Computed values

NiTa deposited on amorphous ZrO2
functional: r2SCAN with HSE06 band edges
remark: a learned potential made the glass; doubtful
p-type barrier height: 3.93 eV

I4/mmm MoSi2(101) on R-3m Ge4As2Te7(0001)
functional: r2SCAN+rVV10 with HSE06 band edges
remark: this method failed a lab check: a barrier's change between two metals on one substrate
p-type barrier height: 0.0965 eV

CrPt deposited on amorphous SiO2
functional: r2SCAN with HSE06 band edges
remark: a learned potential made the glass; doubtful
p-type barrier height: 4.76 eV

amorphous Ti0.8Nb0.2O2.1 on top of 4H-SiC
functional: r2SCAN with hybrid band edges
remark: a learned potential made the glass
hole injection barrier: 1.86 eV

film of TmTl(100) (Pm-3m) on Pb2ZrTiO6(110) (I4mm) [perovskite (100)]
functional: r2SCAN+rVV10 with HSE06 band edges
remark: this method failed a lab check: a barrier's change between two metals on one substrate; 4f levels left out
p-type barrier height: 3.07 eV

HfSc deposited on amorphous Al2O3
functional: r2SCAN with HSE06 band edges
remark: a learned potential made the glass; doubtful
p-type barrier height: 4.91 eV

Zr(0001)/ML Bi2Se3
functional: r2SCAN+rVV10 with HSE06 band edges
remark: the sheet didn't stay whole; this method failed a lab check: a barrier's change between two contacts, against spectra
p-type barrier height: 1.48 eV

CaRu deposited on amorphous Al2O3
functional: r2SCAN with HSE06 band edges
remark: a learned potential made the glass; doubtful
p-type barrier height: 5.08 eV

amorphous Si0.7Ba0.3O1.7 on GaN
functional: r2SCAN with hybrid band edges
remark: a learned potential made the glass
hole injection barrier: 1.63 eV

Nb3Sb deposited on amorphous Al2O3
functional: r2SCAN with HSE06 band edges
remark: a learned potential made the glass; doubtful
p-type barrier height: 4.31 eV

film of PtSe2(0001) (P-3m1) on PbTe(100) (Fm-3m)
functional: r2SCAN+rVV10 with HSE06 band edges
remark: this method failed a lab check: a barrier's change between two metals on one substrate
p-type barrier height: 0.212 eV

film of LaPd3(100) (Pm-3m) on PbSe(100) (Fm-3m)
functional: r2SCAN+rVV10 with HSE06 band edges
remark: this method failed a lab check: a barrier's change between two metals on one substrate
p-type barrier height: 0.147 eV